{"compound": "WMoSSe3", "space_group": "Pmc21, No. 26", "system": "atomically thin sheet, thickness of 2 layers", "method": "LDA", "remark": "doubtful", "E_vac − E_CBM [eV]": 4.47}
{"compound": "Mo2SeTe3", "space_group": "Cm, No. 8", "system": "atomically thin sheet, thickness 1 layer", "method": "v2-sregTM", "remark": "doubtful", "E_vac − E_CBM [eV]": 4.09}
{"compound": "LaH2I", "space_group": "R-3m, No. 166", "system": "atomically thin sheet, thickness 1 layer", "method": "r²SCAN+rVV10", "E_vac − E_CBM [eV]": 3.76}
{"compound": "LaYBC2 (100) surface", "space_group": "I4mm, No. 107", "system": "slab thickness = 7.5 Å", "method": "HSE06", "E_vac − E_CBM [eV]": 3.65}
{"compound": "strontium gallium aluminum selenide (SrGaAlSe4)", "space_group": "P4/nbm, No. 125", "system": "(101) facet, slab thickness = 4.8 Å", "method": "PBEsol", "E_vac − E_CBM [eV]": 3.27}
{"compound": "HgZnSeTe (100) surface", "space_group": "Pmn21, No. 31", "system": "slab thickness = 8.5 Å", "method": "r²SCAN+SOC", "E_vac − E_CBM [eV]": 4.00}
{"compound": "CsNaPH (11-20) surface", "space_group": "P3m1, No. 156", "system": "slab thickness = 20.3 Å", "method": "HSE06", "E_vac − E_CBM [eV]": 1.68}
{"compound": "Y2CoMnO6", "space_group": "P21/c", "system": "(010) surface, 5.6 Å film", "method": "r²SCAN", "E_vac − E_CBM [eV]": 4.71}
{"compound": "indium bismuth selenide (InBiSe2)", "space_group": "R3m, No. 160", "system": "(11-20) facet, slab thickness = 4.2 Å", "method": "optB86b-vdW", "E_vac − E_CBM [eV]": 3.36}
{"compound": "GaAlAsSb (010) surface", "space_group": "Pmm2, No. 25", "system": "slab thickness = 18.8 Å", "method": "TASK", "E_vac − E_CBM [eV]": 3.59}
{"compound": "AgBO2 (110) surface", "space_group": "I-42d, No. 122", "system": "slab thickness = 8.2 Å", "method": "revTPSS", "E_vac − E_CBM [eV]": 4.11}
{"compound": "CaMg2AsSb (11-20) surface", "space_group": "P3m1, No. 156", "system": "slab thickness = 13.5 Å", "method": "r²SCAN", "E_vac − E_CBM [eV]": 2.95}
{"compound": "SrHN (110) surface", "space_group": "I4mm, No. 107", "system": "slab thickness = 10.6 Å", "method": "PBEsol", "remark": "doubtful: the cell isn't fully relaxed", "E_vac − E_CBM [eV]": 1.31}
{"compound": "Rb2CdZn2S4", "space_group": "C2/m", "system": "(010) surface, 5.8 Å film", "method": "LDA", "E_vac − E_CBM [eV]": 3.25}
{"compound": "CaCdPH", "space_group": "P63mc", "system": "(11-20) surface, 6.3 Å film", "method": "HSE06", "E_vac − E_CBM [eV]": 2.89}
{"compound": "cadmium tin selenide (CdSn3Se4)", "space_group": "R-3m, No. 166", "system": "(10-10) facet, slab thickness = 4.8 Å", "method": "HSE06", "E_vac − E_CBM [eV]": 3.89}